Computed values

A Si atom (bonded to 3 O at 1.61 to 1.66 Å and 1 Si at 2.27 Å; 2.6 Å from the defect's centre; 1.6 Å into the amorphous SiO2 from the interface) at an O vacancy (charge 0; 0.6 Å into the amorphous SiO2 from the interface) in a stack of orthorhombic Hf$_{0.5}$Zr$_{0.5}$O$_{2}$(100)/amorphous SiO$_{2}$ stack was studied in r²SCAN ΔSCF on HSE06 geometries (remark: atoms' shifts narrowly missed their lab check; one small model of the interface; the alloy is an ordered stand-in; includes a wider rearrangement of the stack; the frozen core made Si's shifts 12% too large in test molecules), where its core-level shift (CLS) of Si 2p from its mean binding energy inside the pristine (defect-free) amorphous SiO$_{2}$ equals -1.45 eV.
Within ωB97M-V/C-PCM//B3LYP-D4, the breaking of the In-O bond in a cluster model of In$_{2}$O$_{3}$, In(OH)$_{2}$(H$_{2}$O)-OIn(OH)$_{2}$(H$_{2}$O), on reaction with OH⁻ in the aqueous phase (hydrolysis in 1 M etchant with 3 extra explicit solvent waters) (remark: this method missed its lab check; the metal has fewer neighbors than in many solids, so may react far more easily than its film; the metal may hold too few waters; ωB97M-V's barriers on metals are below measured ones; forms with a further bridge, which can be much lower, were left out) is found to have a largest free energy barrier at 25 °C measured from the reactants or any preceding minimum of 29.1 kJ mol⁻¹ and a log10 of the Eyring rate constant per bond (s⁻¹) at 25 °C and 1 M etchant of 7.7.
Within r²SCAN+rVV10, the band of the antisymmetric Hf-O stretch of O bonded to three Hf and Mo (mixed with the antisymmetric Mo-F stretch of F bonded to Hf and Mo; the lower in wavenumber of 2 such; one mode per cell) at the reacting site after the step O-H* + MoF6 → O-MoF5* + HF on hydroxyl-terminated monoclinic HfO$_{2}$($\bar{1}$11) with 2.3 terminal and 2.3 bridged OH per nm² (cell area 1.3 nm²) (remark: not checked against measurements; other bonds also changed, which the equation doesn't show; the product may have lower forms; less sure, as it couples to atoms that were held) is found to have an integrated IR absorption intensity per cell, polarised along the surface normal of 0.6 km/mol.
Within PBE0-D3(BJ)//ωB97X-D3(BJ), the reactant complex of the gas-phase protolysis RhF6 + CH3CH(CH3)OH → Rh(CH3CH(CH3)O)F5 + HF (quartet) (remark: not checked against measurements) is found to have a H(298 K) − ΣH(free reactants, 298 K) of -132.3 kJ mol⁻¹.